Simulation summary

According to PET-OMat-S (machine-learned potential), BaSrUNiO6 (space group F-43m) (remark: doubtful: the cell and its end members may not have kept one structure) has an alloy formation enthalpy from the Fm3̄m parent compounds Ba₂UNiO₆ and Sr₂UNiO₆ of 4.619 meV per atom.